First-principles data

[HSE06] rhombohedral germanium telluride, O_Te defect: shortest O–Ge bond length, q = -3 = 1.87 Å, distance of the O atom from the lattice site, charge -3 = 1.12 Å